{"compound": "Rh8CoNi", "space_group": "P2/m", "method": "DFT-PBEsol", "density [g/cm^3]": 12.02, "mean nearest-neighbour (NN) spacing [angstrom]": 2.590, "cell length a [angstrom]": 4.598, "lattice constant b [angstrom]": 2.649, "length of lattice vector c [angstrom]": 10.78, "angle β between the conventional lattice vectors a and c [degrees]": 98.25}
{"compound": "PtCu2Al4", "space_group": "Cmmm", "method": "DFT-r2SCAN", "density [g/cm^3]": 7.012, "mean nearest-neighbour (NN) spacing [angstrom]": 2.519, "cell length a [angstrom]": 6.072, "lattice constant b [angstrom]": 8.181, "length of lattice vector c [angstrom]": 4.100, "⟨d⟩ from the Pt site to its 12 NNs [angstrom]": 2.686}